crystal; space group; case; functional; ionisation energy [eV]
BeGeAsP(011) surface; I2₁2₁2₁, orthorhombic; a half-occupied layer of As termination above Be, from the bulk band edges; r2SCAN; 4.74